DFT results

## Pm3̄m YMg(111)/R3̄m B₆O(0001) junction
r2SCAN+rVV10 results
shortest nearest-neighbor distance across the interface: 2.28 Å
interface dipole barrier: -1.61 eV

## P6₄22 TaSi₂(101̄0)/P2₁/c LaVO₄(001) junction
r2SCAN+rVV10 results
shortest nearest-neighbor distance across the interface: 1.73 Å
interface dipole barrier: -0.156 eV

## P6/mmm ScB₂(101̄1)/P3₁21 GaAsO₄(011̄2) junction
r2SCAN+rVV10 results
shortest nearest-neighbor distance across the interface: 1.37 Å

## P21/c Pd7Se2(100) on R-3 NaBiO3(0001)
r2SCAN+rVV10 results
shortest nearest-neighbor distance across the interface: 2.15 Å
interface dipole barrier: 1.25 eV

## R3̄m KLaTe₂(112̄0)/P3₂21 SiO₂(101̄1) junction, coincidence cell 3
r2SCAN+rVV10 results
shortest nearest-neighbor distance across the interface: 2.24 Å

## F4̄3m SiC(110)/Fd3̄m C(110) junction
r2SCAN+rVV10 results
shortest nearest-neighbor distance across the interface: 1.56 Å

## C2/m CuAl(001)/Cmce Ba₂PdF₆(100) junction
r2SCAN+rVV10 results
shortest nearest-neighbor distance across the interface: 1.74 Å
interface dipole barrier: -0.0959 eV

## Pm3̄n W(110)/P4̄m2 CdZnTe₂(112) [zincblende (110)] junction
r2SCAN+rVV10 results
shortest nearest-neighbor distance across the interface: 2.65 Å
interface dipole barrier: 0.256 eV